Computed values

| crystal | space group | theory | volume [Å³ per atom] |
|---|---|---|---|
| intermetallic Y<sub>2</sub>CuGa<sub>2</sub> | P4/mbm | r²SCAN | 20.9 |
| Ca<sub>3</sub>K<sub>3</sub>IO<sub>8</sub> | R-3m | r²SCAN | 16.8 |